Simulation summary

orthorhombic potassium cerium nickel sulfide KCeNiS3 (Cmcm, orthorhombic) / r2SCAN / m_e* (DOS): 6.3 m₀ / conduction-band effective DOS at 300 K: 4e+20 cm^-3 / ΔE to next CB (same spin): 0.00 eV / energy separation to the opposite-spin conduction band minimum: 0.41 eV / hole mass: 4.3 m₀ / m*_DOS,h: 4.9 m₀
orthorhombic lithium magnesium bromide Li2MgBr4 (Cmmm, orthorhombic) / r2SCAN / average QTAIM charge of Li: 0.91 e / average QTAIM charge of Mg: 1.71 e / average QTAIM charge of Br: -0.89 e
Y8C3OS3 (R-3m) / r2SCAN / imaginary dielectric function ε_2 (interband only) at 3 eV: 5.4 / imaginary dielectric function ε_2 (interband only) at 5 eV: 5.9
orthorhombic intermetallic Fe5Ga (Cmmm, orthorhombic) / r2SCAN / λ at the reflectance dip: 390 nm / R at the reflectance dip: 49 %